Computed values

In$_5$N$_2$P$_2$Sb (R3m) was studied in PET-OMat-S (machine-learned potential), where its Voigt–Reuss–Hill shear modulus equals 23.20 GPa, its aggregate Young's modulus Y (VRH) equals 61.68 GPa, its C11 equals 91.35 GPa, its C12 equals 43.64 GPa, its C13 equals 39.25 GPa and its C33 equals 117.9 GPa.
Within r2SCAN meta-GGA, Ca$_2$GdO$_3$ (P$\bar{3}$m1) (remark: not the ground state) is found to have a polycrystalline transverse sound velocity of 3.831 km s⁻¹ and an elastic-constant Debye temperature T$_D$ of 524.7 K.
Al$_2$Hf$_3$Zn (P4/mmm) was studied in DFT (PBEsol), where its lowest zone-center optical phonon frequency (negative if imaginary) equals 74.49 1/cm, its ab-plane electron-phonon resistivity at 300 K equals 23.51 μΩ·cm, its ρ$_c$ (phonon-limited, 300 K) equals 55.37 μΩ·cm, its λ equals 0.589 and its electron MFP at 300 K equals 3.887 nm.
Within HSE06 hybrid DFT, AlO$_6$Pb$_2$Ta (Fm$\bar{3}$m) (-3% biaxial strain parallel to (001)) is found to have a calculated band gap of 3.43 eV.